We ran HSE06 hybrid DFT on In5Ga2P5As2 (R3m) (at 3 GPa) and found that its (V − V_0)/V_0 is -3.888 %.
When Cd₆Te₅S (I222, No. 23) is calculated with PET-OMat-S (machine-learned potential), the V/N is 30.7 Å³ per atom.
When Zr₃C₂N (P3̄m1, No. 164) is calculated with MACE-MPA-0 (machine-learned potential) (remark: without LO-TO splitting), the highest phonon wavenumber at q = 0 (without LO–TO splitting) is 591 cm-1.
We ran HSE06 hybrid DFT on La₂LuZr₃Ga₄ (C222, No. 21) and found that its E_f is -0.47 eV atom⁻¹.
We ran DFT-LDA on HfAl₂Si (I4/mmm, No. 139) and found that its calculated energy band gap is 0.00 eV.
We ran optB88-vdW on MgSn₂Bi₂ (Cmc2₁, No. 36) and found that its average DOS within approximately ±0.2 eV of the Fermi level is 0.360 states/eV per atom.
When ordered Si₀.₅Ge₀.₅ (Fmmm, No. 69) (at 2 gigapascals) is calculated with DFT (PBEsol), the softest optical mode frequency at q = 0 (negative if unstable) is 96.87 cm-1.
When Ga3AlSbP3 (Pm) is calculated with MS-PBEl, the m_h* (harmonic average over directions) is 0.197 m₀.